Ta3NbW2Ru2 [Pmm2] | GGA-PBEsol | formation enthalpy: -0.25 eV atom⁻¹
Hf₃Zr₃PtPd [#146] | r2SCAN+rVV10 | formation enthalpy: -0.43 eV atom⁻¹
Ti2Pt6B [Fm-3m] | TPSS (remark: doubtful: it includes the strain energy of another functional's geometry) | formation enthalpy: -0.57 eV atom⁻¹
HfWAg [#129] | r2SCAN+SOC | formation enthalpy: -0.03 eV atom⁻¹
Co6IrPt [P4/mmm] | GGA-PBEsol | formation enthalpy: 0.01 eV atom⁻¹
Ru₂NiSn₃ [#65] | r²SCAN | formation enthalpy: -0.11 eV atom⁻¹
In₄C₂SSe [#82] | MS2 | formation enthalpy: 0.17 eV atom⁻¹
CuNi [#51] | r²SCAN | formation enthalpy: 0.09 eV atom⁻¹
Pt5NiSnSi2 [I-4m2] | AM05 (remark: doubtful: it includes the strain energy of another functional's geometry) | formation enthalpy: -0.60 eV atom⁻¹
TiRuO₃ [#166] | r²SCAN | formation enthalpy: -1.05 eV atom⁻¹
Nb₂Fe₃Ni₄ [#12] | SevenNet-l3i5 (machine-learned potential) | formation enthalpy: -0.17 eV atom⁻¹
V2CrMn3 [R-3m] | RPA@r2SCAN (remark: doubtful: it includes the strain energy of another functional's geometry) | formation enthalpy: -0.03 eV atom⁻¹
Ba2Sr2Sb2O [I4/mmm] | N12 | formation enthalpy: -1.44 eV atom⁻¹
AuNiIn₂ [#156] | LDA (remark: doubtful: it includes the strain energy of another functional's geometry) | formation enthalpy: 0.10 eV atom⁻¹
AgSn2InTe4 [Imma], Imma order with 62% unlike pairs | r²SCAN | formation enthalpy: -0.23 eV atom⁻¹
Sc₂BiSe [#59] | HSE | formation enthalpy: -1.27 eV atom⁻¹
IrNi₄Ag₃ [#156] | PET-OMat-S (machine-learned potential) | formation enthalpy: 0.19 eV atom⁻¹
ZrCu₂Si [#194] | MACE-MPA-0 (machine-learned potential) | formation enthalpy: -0.37 eV atom⁻¹
SrNi₃O₄ [#65] | r2SCAN-L (remark: doubtful: it includes the strain energy of another functional's geometry) | formation enthalpy: -1.43 eV atom⁻¹
HfZr7N8O4 [Imm2] | GGA-PBEsol | formation enthalpy: -2.19 eV atom⁻¹
Cs₂HfF₄Cl₂ [#12] | PET-MAD-S 1.6 (machine-learned potential) | formation enthalpy: -3.25 eV atom⁻¹
Pb5SSe4 [C2/m] | GGA-PBEsol | formation enthalpy: -0.54 eV atom⁻¹
PbCaSn2O6 [P4/mmm] | HSE | formation enthalpy: -1.78 eV atom⁻¹
PtAuPb₂ [#166] | HSE (remark: doubtful: it includes the strain energy of another functional's geometry) | formation enthalpy: -0.07 eV atom⁻¹